Task: estimate the RPBE on rescaled r²SCAN geometries result for a suspended (111)-oriented film, 0.62 nm in thickness, of NiSi2 (Fm-3m) (6 atomic layers, both faces Si-terminated and cut 0.78 Å above the next Ni layer, with 8 N atoms/nm² adsorbed in an ordered layer on the top face) (remark: this method missed its lab check on elements' work functions).
Answer: average work function of the top and bottom surfaces 5.51 eV

Task: estimate the r2SCAN result for S at the Σ5 symmetric tilt grain boundary on the (310) plane with [001] tilt axis in fcc Ir (most stable interstitial site, one solute atom per 0.94 nm²) (remark: this method missed its lab check).
Answer: E_seg relative to a substitutional site in bulk Ir (negative if bound) -2.06 eV

Task: estimate the PBE0-D3(BJ)//ωB97X-D3(BJ) result for the gas-phase dissociative electron attachment e⁻ + InCl(OEt) → In(OEt) + Cl⁻ (remark: not checked against measurements).
Answer: E_th (thermochemical, 0 K) -1.41 eV

Task: estimate the PBE0-D3(BJ) result for the gas-phase reaction ZnMe(OEt) → ZnMe(OH) + C2H4 (remark: not checked against measurements).
Answer: single-step barrier height in enthalpy at 298 K 245.9 kJ/mol and single-step entropy of activation, ΔS‡, at 298 K and 1 bar 0 J/(mol K)

Q: What does RPBE-D3//r²SCAN+rVV10 give for SiMe3(OMe) adsorbed on bare Si(100), with buckled dimers (p(2×2)) (coverage 0.85 per nm², reacted: split into SiC3H9O (on Si) and CH3 (on Si), 1 C-O bond opened) (remark: the same calculation in r2SCAN+rVV10 missed its lab check; other products may be lower)?
A: The reactive adsorption energy relative to the gas-phase molecule (negative = exothermic) is -3.69 eV.

Q: What does HSE06 give for Ge replacing Zr in ordered Hf0.5Zr0.5O2 (Cmmm)?
A: The shortest Ge–O bond length, q = +2 is 1.80 Å, the off-centre displacement of the Ge atom at charge +2 is 0.32 Å, the shortest Ge–O bond length, q = +1 is 1.87 Å, the off-centre displacement of the Ge atom at charge +1 is 0.16 Å, the shortest Ge–O bond length, q = -2 is 2.16 Å and the off-centre displacement of the Ge atom at charge -2 is 0.04 Å.

Task: estimate the BEEF-vdW on rescaled rev-vdW-DF2 geometries result for interstitial F in the subsurface of Al/Ni-terminated NiAl(110) (1.4 F atoms/nm², most stable site up to 2.15 Å deep) (remark: the same calculation in rev-vdW-DF2 missed its lab check on pure metals).
Answer: absorption energy of fluorine with respect to gaseous HF minus half a molecule of H2 (negative values are exothermic) 2.31 eV

Task: estimate the scalar-relativistic r²SCAN result for an isolated system of one neutral sulfur atom and one neutral bromine atom (lowest electronic state found, spin-unrestricted).
Answer: ⟨S²⟩(R = 1.1 Å) 0.76, ⟨S²⟩(R = 1.2 Å) 0.76, ⟨S²⟩(R = 1.3 Å) 0.76, ⟨S²⟩(R = 1.4 Å) 0.76, ⟨S²⟩(R = 1.5 Å) 0.76 and ⟨S²⟩(R = 1.6 Å) 0.76

Task: estimate the r²SCAN-D4//ωB97X-D3(BJ) result for the gas-phase dissociative ionization e⁻ + In(SiMe3)Cl2 → In(SiMe3)Cl⁺ (rearranged) + Cl + 2 e⁻ (remark: not checked against measurements).
Answer: E_th (thermochemical, 0 K) 9.08 eV

Q: What does r²SCAN + transition-state theory with a kT/h prefactor give for a regular O atom near the interface of amorphous Al2O3 on ZnO(11-20) (0.5 Å into the amorphous Al2O3 from interface 1, total charge +1, reaction: O-H → H on another O, sought towards the channel's middle) (remark: one path at one site in one model; not checked against measurements)?
A: The log10(k_f/s⁻¹) with zero-point energy correction at 125 °C is 9.5 and the log10(k_f/s⁻¹) with zero-point energy correction at 400 °C is 11.1.

Q: What does r²SCAN ΔSCF give for underdense amorphous InGaZnO4 of density 5.24 g/cm³ (defect-free, quenched sample 2) (remark: such values missed their lab check; a learned potential made the glass)?
A: The change in the average core-level separation E_b(O 1s) − E_b(In 3d) compared with the In2O3 crystal is 0.16 eV, the average O 1s − Ga 2p core-level binding energy difference minus that of crystalline β-Ga2O3 is -0.27 eV and the change in the average core-level separation E_b(O 1s) − E_b(Zn 2p) compared with the ZnO crystal is -0.30 eV.

Q: What does LDA + Landauer transport give for Co at the (10-12)[1-210] symmetric tilt grain boundary in hcp Ru (substituting for Ru, 5.84 solute atoms per nm²) (remark: the same calculation in r2SCAN missed its lab check on pure metals' clean boundaries; what a magnetic solute adds depends strongly on the functional; the functionals differ on the solute's moment; may not be converged)?
A: The solute-induced increase in specific grain boundary resistance is -0.059 fΩ m², the RA product is 0.480 fΩ m², the R̄ is 45.5 % and the Landauer G/A is 0.9484 ×10¹⁵ S/m².

Task: estimate the harmonic transition-state theory on rev-vdW-DF2 result for the elementary step BC* → C* + B* over the aluminum-terminated (110) facet of Al3Ti (remark: this method missed its lab check on barriers; the surface itself rearranges; the saddle has no imaginary mode on a rigid slab).
Answer: log10 k_b (s⁻¹ per site, unit coverages) at 300 °C 9.8

Q: What does RPBE on rescaled r²SCAN geometries give for N bound to the Ti vacancy in TiSi (Pnma) (remark: not checked against measurements)?
A: The common logarithm of the vacancy content per matrix atom that puts half of the N in N–vacancy complexes at 100 °C is -7.9, the common logarithm of the vacancy content per matrix atom that puts half of the N in N–vacancy complexes at 400 °C is -4.4 and the common logarithm of the vacancy content per matrix atom that puts half of the N in N–vacancy complexes at 800 °C is -2.8.

Task: estimate the HSE06 result for C_O-F complex near the a-Al2O3/a-InGaZnO4 interface (1.2 Å into the amorphous InGaZnO4 from interface 1) (remark: one site in one model).
Answer: net spin magnetic moment in charge state +1 0.00 μB

Task: estimate the r²SCAN+rVV10 result for an inhibitor layer of hexafluoroacetylacetone (enol) (bound by Hhfac + OH* → C5HO2F6* + H2O) on amorphous Al2O3 film surface with an areal OH density of 7.2/nm² (1.11 nm² cell, 0.9 molecules per nm²) (remark: one patch of a glass that a learned potential made; the slab has a lower form).
Answer: ⟨d(O–Al)⟩ for bonds to the surface 1.80 Å, mean q_B of the largest adsorbed fragment of each molecule -0.92 e and change in surface dipole moment per simulation cell from the uninhibited surface (positive when its positive end faces outward) -0.07 e Å